Simulation summary

* Fe4Ir(001) surface in I4/m: DFT-r2SCAN vacuum work function 4.0 eV
* Ni2TiSn(110) surface in Fm-3m, no spin: DFT-r2SCAN vacuum work function 4.4 eV
* CaCu2Sn2(110) surface in P4/nmm: DFT-r2SCAN vacuum work function 4.1 eV
* BaPd5(21-30) surface in P6/mmm: DFT-r2SCAN vacuum work function 3.6 eV
* Ni3(O2)4(01-12) surface in R-3: DFT-r2SCAN vacuum work function 6.2 eV
* Ta3Te2(001) surface in I4/mmm: r2SCAN+D4 vacuum work function 3.7 eV
* HfTi2C2(01-18) surface in R-3m: DFT-PBEsol vacuum work function 3.6 eV
* V2C in P-3m1, (01-13) surface: DFT-PBEsol vacuum work function 4.1 eV